Calculated properties

According to scalar-relativistic r²SCAN, a pair of neutral Nb and Hg atoms in vacuum (lowest-energy state found, classical scattering from the repulsive branch, as a function of c.m. collision energy) (remark: not checked against measurements) has a cross section for momentum transfer at an energy of 100 eV of 5.43 Å², a cross section for momentum transfer at an energy of 300 eV of 3.50 Å², a cross section for momentum transfer at an energy of 1000 eV of 2.04 Å² and a cross section for momentum transfer at an energy of 3000 eV of 1.13 Å².

According to scalar-relativistic MP2, a pair of neutral As and Zr atoms in vacuum (lowest-energy state found, classical scattering from the repulsive branch, as a function of c.m. collision energy) (remark: not checked against measurements) has a cross section for momentum transfer at an energy of 100 eV of 4.52 Å², a cross section for momentum transfer at an energy of 300 eV of 2.78 Å², a cross section for momentum transfer at an energy of 1000 eV of 1.47 Å² and a cross section for momentum transfer at an energy of 3000 eV of 0.790 Å².

According to scalar-relativistic r²SCAN, an isolated pair of neutral Ta and Ir atoms (lowest electronic state found, classical scattering by the repulsive part of the potential, by centre-of-mass energy) (remark: not checked against measurements) has a cross section for momentum transfer at an energy of 100 eV of 5.05 Å², a cross section for momentum transfer at an energy of 300 eV of 3.50 Å², a cross section for momentum transfer at an energy of 1000 eV of 2.15 Å² and a cross section for momentum transfer at an energy of 3000 eV of 1.28 Å².

At the scalar-relativistic r²SCAN level, a pair of neutral Be and Br atoms in vacuum (lowest-energy state found, classical scattering from the repulsive branch, as a function of c.m. collision energy) (remark: not checked against measurements) shows a cross section for momentum transfer at an energy of 100 eV of 2.19 Å², a cross section for momentum transfer at an energy of 300 eV of 1.11 Å², a cross section for momentum transfer at an energy of 1000 eV of 0.475 Å² and a cross section for momentum transfer at an energy of 3000 eV of 0.181 Å².

According to scalar-relativistic LDA, a pair of neutral Mg and Ca atoms in vacuum (lowest-energy state found, classical scattering from the repulsive branch, as a function of c.m. collision energy) (remark: not checked against measurements) has a cross section for momentum transfer at an energy of 100 eV of 3.19 Å², a cross section for momentum transfer at an energy of 300 eV of 1.61 Å², a cross section for momentum transfer at an energy of 1000 eV of 0.718 Å² and a cross section for momentum transfer at an energy of 3000 eV of 0.304 Å².

According to scalar-relativistic ωB97M-V, an isolated pair of neutral Co and Sb atoms (lowest electronic state found, classical scattering by the repulsive part of the potential, by centre-of-mass energy) (remark: not checked against measurements) has a cross section for momentum transfer at an energy of 100 eV of 4.39 Å², a cross section for momentum transfer at an energy of 300 eV of 2.79 Å², a cross section for momentum transfer at an energy of 1000 eV of 1.49 Å² and a cross section for momentum transfer at an energy of 3000 eV of 0.795 Å².

According to scalar-relativistic Hartree-Fock, a pair of neutral N and W atoms in vacuum (lowest-energy state found, classical scattering from the repulsive branch, as a function of c.m. collision energy) (remark: not checked against measurements) has a cross section for momentum transfer at an energy of 100 eV of 2.68 Å², a cross section for momentum transfer at an energy of 300 eV of 1.67 Å², a cross section for momentum transfer at an energy of 1000 eV of 0.858 Å² and a cross section for momentum transfer at an energy of 3000 eV of 0.410 Å².

According to scalar-relativistic LDA, a pair of neutral Sc and W atoms in vacuum (lowest-energy state found, classical scattering from the repulsive branch, as a function of c.m. collision energy) (remark: not checked against measurements) has a cross section for momentum transfer at an energy of 100 eV of 3.98 Å², a cross section for momentum transfer at an energy of 300 eV of 2.58 Å², a cross section for momentum transfer at an energy of 1000 eV of 1.46 Å² and a cross section for momentum transfer at an energy of 3000 eV of 0.777 Å².

According to scalar-relativistic PBE0, a pair of neutral Co and Sr atoms in vacuum (lowest-energy state found, classical scattering from the repulsive branch, as a function of c.m. collision energy) (remark: not checked against measurements) has a cross section for momentum transfer at an energy of 100 eV of 3.62 Å², a cross section for momentum transfer at an energy of 300 eV of 2.34 Å², a cross section for momentum transfer at an energy of 1000 eV of 1.34 Å² and a cross section for momentum transfer at an energy of 3000 eV of 0.689 Å².

According to scalar-relativistic Hartree-Fock, a pair of neutral H and Lu atoms in vacuum (lowest-energy state found, classical scattering from the repulsive branch, as a function of c.m. collision energy) (remark: not checked against measurements) has a cross section for momentum transfer at an energy of 100 eV of 1.17 Å², a cross section for momentum transfer at an energy of 300 eV of 0.563 Å², a cross section for momentum transfer at an energy of 1000 eV of 0.220 Å² and a cross section for momentum transfer at an energy of 3000 eV of 0.0814 Å².

According to scalar-relativistic Hartree-Fock, an isolated pair of neutral K and Se atoms (lowest electronic state found, classical scattering by the repulsive part of the potential, by centre-of-mass energy) (remark: not checked against measurements) has a cross section for momentum transfer at an energy of 100 eV of 4.12 Å², a cross section for momentum transfer at an energy of 300 eV of 2.39 Å², a cross section for momentum transfer at an energy of 1000 eV of 1.14 Å² and a cross section for momentum transfer at an energy of 3000 eV of 0.556 Å².

According to scalar-relativistic MP2, the Li–Li pair (neutral atoms, isolated) (lowest-energy state found, classical scattering from the repulsive branch, as a function of c.m. collision energy) (remark: not checked against measurements; less sure, as one determinant describes the pair poorly) has a cross section for momentum transfer at an energy of 100 eV of 0.607 Å², a cross section for momentum transfer at an energy of 300 eV of 0.213 Å² and a cross section for momentum transfer at an energy of 1000 eV of 0.0491 Å².

According to scalar-relativistic ωB97M-V, an isolated pair of neutral Mg and Y atoms (lowest electronic state found, classical scattering by the repulsive part of the potential, by centre-of-mass energy) (remark: not checked against measurements) has a cross section for momentum transfer at an energy of 100 eV of 3.79 Å², a cross section for momentum transfer at an energy of 300 eV of 2.04 Å², a cross section for momentum transfer at an energy of 1000 eV of 0.989 Å² and a cross section for momentum transfer at an energy of 3000 eV of 0.456 Å².

At the scalar-relativistic CCSD(T) level, an isolated pair of neutral Se and Ir atoms (lowest electronic state found, classical scattering by the repulsive part of the potential, by centre-of-mass energy) (remark: not checked against measurements) shows a cross section for momentum transfer at an energy of 100 eV of 4.74 Å², a cross section for momentum transfer at an energy of 300 eV of 3.15 Å², a cross section for momentum transfer at an energy of 1000 eV of 1.78 Å² and a cross section for momentum transfer at an energy of 3000 eV of 0.990 Å².

According to scalar-relativistic ωB97M-V, an isolated pair of neutral Sn and Cs atoms (lowest electronic state found, classical scattering by the repulsive part of the potential, by centre-of-mass energy) (remark: not checked against measurements) has a cross section for momentum transfer at an energy of 100 eV of 6.14 Å², a cross section for momentum transfer at an energy of 300 eV of 3.81 Å², a cross section for momentum transfer at an energy of 1000 eV of 2.14 Å² and a cross section for momentum transfer at an energy of 3000 eV of 1.14 Å².

According to scalar-relativistic MP2, a pair of neutral Rb and Nb atoms in vacuum (lowest-energy state found, classical scattering from the repulsive branch, as a function of c.m. collision energy) (remark: not checked against measurements; less sure, as one determinant describes the pair poorly) has a cross section for momentum transfer at an energy of 100 eV of 4.97 Å², a cross section for momentum transfer at an energy of 300 eV of 3.09 Å², a cross section for momentum transfer at an energy of 1000 eV of 1.63 Å² and a cross section for momentum transfer at an energy of 3000 eV of 0.846 Å².